Simulation summary

Compound	System	Theory	Remark	⁷³Ge Fermi contact hyperfine interaction [MHz]	Uniaxial part (A∥ − A_iso)/2 of the Ge-73 hyperfine tensor [MHz]
diamond-cubic Ge	Cr substitutional (Cr_Ge), at the measured lattice, charge 0, spin 1, about Td symmetry, nucleus: Ge with 3 Ge at 2.45 Å and 1 Cr at 2.48 Å, 2.48 Å from the atom with the most spin, mean of 4 alike	DD-PBE0 on HSE06 geometries	may be spin-contaminated; the isotropic part lacks core polarization	28.1	3.42